Q: What does LC-ωPBE-D3(BJ)/SMD//B3LYP-D4 with no outer waters give for the aqueous conversion of [Sn(C6H6O7)(H2O)] (distorted seesaw, singlet, ligand bound by 1 alcohol OH and 2 carboxyl O, protonated at carboxyl O and coordinated alcohol O) to [Sn(C6H6O7)] (trigonal pyramidal, singlet, ligand bound by 1 alcohol OH and 2 carboxyl O, protonated at carboxyl O and coordinated alcohol O) (balanced by liquid water; ligand, in any protonation state: citrate) (remark: not checked against measurements)?
A: The standard Gibbs energy change (ΔG°, 25 °C) is 0.6 kJ/mol.

Task: estimate the PBE0-D3(BJ)/SMD//B3LYP-D4 with no outer waters result for the aqueous conversion of [Ce(C5H8NO2)(H2O)7]²⁺ (tricapped trigonal prismatic, doublet, ligand bound by 1 amine N and 1 carboxyl O) to [Ce(C5H8NO2)(H2O)7]²⁺ (square antiprismatic, doublet, ligand bound by 1 carboxyl O) (ligand, in any protonation state: L-prolinate) (remark: not checked against measurements).
Answer: standard Gibbs energy change (ΔG°, 25 °C) 0.7 kJ/mol

Q: What does ωB97M-V/SMD//B3LYP-D4 with no outer waters give for the aqueous conversion of [Sn(C2H3O2)2(OH)2(H2O)2] (octahedral, singlet, ligand bound by 2 carboxyl O) to [Sn(C2H3O2)2(OH)2(H2O)] (octahedral, singlet, ligand bound by 3 carboxyl O) (balanced by liquid water; ligand, in any protonation state: acetate) (remark: not checked against measurements)?
A: The standard Gibbs energy change (ΔG°, 25 °C) is -4.9 kJ/mol.

Task: estimate the LC-ωPBE-D3(BJ)/SMD//B3LYP-D4 with no outer waters result for the aqueous conversion of [Hf(C6H6NO6)(OH)(H2O)3] (dodecahedral, singlet, ligand bound by 1 amine N and 3 carboxyl O) to [Hf(C6H6NO6)(OH)(H2O)] (octahedral, singlet, ligand bound by 1 amine N and 3 carboxyl O) (balanced by liquid water; ligand, in any protonation state: nitrilotriacetate) (remark: not checked against measurements).
Answer: standard Gibbs energy change (ΔG°, 25 °C) 8.5 kJ/mol

Q: What does ωB97M-V/SMD//B3LYP-D4 with no outer waters give for the aqueous conversion of [Pb(C3H2O4)(OH)(H2O)2]⁻ (distorted seesaw, singlet, ligand bound by 1 carboxyl O) to [Pb(C3H2O4)(OH)]⁻ (trigonal pyramidal, singlet, ligand bound by 2 carboxyl O) (balanced by liquid water; ligand, in any protonation state: malonate) (remark: not checked against measurements)?
A: The standard Gibbs energy change (ΔG°, 25 °C) is -28.9 kJ/mol.

Q: What does ωB97M-V/SMD//B3LYP-D4 with no outer waters give for the aqueous conversion of [Ge(C2O4)(H2O)] (distorted trigonal pyramidal, singlet, ligand bound by 2 carboxyl O) to [Ge(C2O4)(H2O)2] (seesaw, singlet, ligand bound by 2 carboxyl O) (balanced by liquid water; ligand, in any protonation state: oxalate) (remark: not checked against measurements)?
A: The standard Gibbs energy change (ΔG°, 25 °C) is 7.0 kJ/mol.

Task: estimate the PBE0-D3(BJ)/SMD//B3LYP-D4 with no outer waters result for the aqueous conversion of [Co(CH2N5)(OH)(H2O)4]⁺ (octahedral, singlet, ligand bound by 1 ring N) to [Co(CH3N5)(OH)2(H2O)3]⁺ (octahedral, singlet, ligand bound by 1 ring N, protonated at ring N) (balanced by liquid water; ligand, in any protonation state: 5-aminotetrazolate) (remark: not checked against measurements; a structure keeps a stray imaginary mode).
Answer: standard Gibbs energy change (ΔG°, 25 °C) 0.9 kJ/mol

Task: estimate the r²SCAN-D4/SMD//B3LYP-D4 with no outer waters result for the aqueous conversion of [Sr(HSO4)(H2O)7]⁺ (square antiprismatic, singlet, ligand bound by 1 sulfuryl O, protonated at sulfuryl O) to [Sr(HSO4)(H2O)6]⁺ (dodecahedral, singlet, ligand bound by 2 sulfuryl O, protonated at sulfuryl O) (balanced by liquid water; ligand, in any protonation state: sulfate) (remark: not checked against measurements).
Answer: standard Gibbs energy change (ΔG°, 25 °C) 4.1 kJ/mol